{"formula": "LiMg15Al2Te18", "sg": "P-1", "case": "Na on Mg's site", "xc": "the study of a defect (r²SCAN, against HSE06's band edges)", "formation energy of the dopant with the Fermi level at midgap [eV]": 0.57}
{"formula": "Th2HgTe", "sg": "Fm-3m", "xc": "r²SCAN+rVV10", "density ρ [g/cm³]": 11.73, "E_hull (compound itself excluded from the hull) [meV atom⁻¹]": 180, "cohesive energy (E_coh) [eV per atom]": 4.60, "DOS at E_F [per eV per atom]": 1.07}
{"formula": "CaSnTe₂", "sg": "R-3m", "case": "interstitial hydrogen atom", "xc": "the study of a defect (r²SCAN+rVV10, against HSE06's band edges)", "ΔH_f of the defect at E_F = E_VBM + E_g/2 in its most favorable growth limit [eV]": 1.56}
{"formula": "TlBi₁₂O₂₀", "sg": "I23", "xc": "r²SCAN", "ΔH_f [eV per atom]": -1.20}